LDA gives Al substituting for Si in GeSiO4 (C2) (1 in 6) a net spin magnetization integrated over the cell of 1.001 μ_B and a maximum spin magnetic moment on a single atom of 0.126 μ_B.
GGA-PBE gives HgZn2Sn3P6 (P-4m2) a lattice parameter a of 4.085 Å and a c lattice constant of 17.41 Å.